At the DFT (LDA) level, layered hexagonal (held flat) Zn0.67Mg0.33O with La on 12.5% of the cation sites and compensating vacancies on 6.25% of the cation sites (stress-free, one quasi-random Zn23Mg16La6O48 cell) (remark: not checked against measurements) shows an a-axis length of 3.464 Å and a cell parameter c of 4.459 Å.